First-principles data

triclinic PbCrSn<sub>2</sub>Cl<sub>8</sub> (lead chromium tin chloride) (#2) by HSE06 hybrid DFT => sizes of the largest moments within atomic spheres (Cr) 3.47 μB
tetragonal Nb<sub>2</sub>Co<sub>2</sub>GaSb (niobium cobalt gallium antimonide) (#122) by r2SCAN meta-GGA => theoretical least direct gap with spin-orbit coupling 0.96 eV
YCoRh2C (P4/mmm) by r2SCAN meta-GGA => states at the Fermi level 0.30 per eV per atom
Sr3Bi5 (Fdd2) by r2SCAN+rVV10 => theoretical band gap with spin-orbit coupling 0.00 eV
monoclinic Ag<sub>2</sub>Cr<sub>3</sub>NbS<sub>8</sub> (silver chromium niobium sulfide) (#10) by r2SCAN meta-GGA => mean Bader basin volume (Ag) 19.1 Å³, mean Bader basin volume (Cr) 9.5 Å³, mean Bader basin volume (Nb) 11.7 Å³, mean Bader basin volume (S) 24.2 Å³
trigonal LiCaRhF<sub>6</sub> (lithium calcium rhodium fluoride) (#163) by r2SCAN meta-GGA => mean Bader basin volume (Li) 2.9 Å³, mean Bader basin volume (Ca) 12.0 Å³, mean Bader basin volume (Rh) 11.9 Å³, mean Bader basin volume (F) 14.4 Å³
RbK2TaSe4 (I-42m) by r2SCAN+rVV10 => theoretical band gap 2.3 eV
orthorhombic intermetallic CoNi<sub>2</sub>Zn (#65) by r2SCAN meta-GGA => absorption of a small sphere in water (400 to 700 nm) 17 μm²/μm³, absorption of a small sphere in water (700 to 1350 nm) 4.1 μm²/μm³
triclinic C<sub>10</sub>H<sub>15</sub>Cl<sub>2</sub>N<sub>3</sub>Zn (#2) by r2SCAN+rVV10 => mean Bader basin volume (N) 11.8 Å³, mean Bader basin volume (H) 6.4 Å³, mean Bader basin volume (Zn) 10.9 Å³, mean Bader basin volume (C) 9.4 Å³, mean Bader basin volume (Cl) 33.8 Å³
tetragonal Mg<sub>2</sub>Pd<sub>8</sub>P (magnesium palladium phosphide) (#123) by r2SCAN meta-GGA => reflectance (450 nm) 55 %, reflectance (550 nm) 59 %, reflectance (633 nm) 62 %, reflectance (650 nm) 62 %
orthorhombic Mo<sub>2</sub>N (dimolybdenum nitride) (#60) by r2SCAN meta-GGA => quadrupole coupling size (N) 0.348 MHz, highest NQR line (N) 0.340 MHz
CsAsS2 (C2/c) by r2SCAN + SOC => r2SCAN gap with the coupling 2.12 eV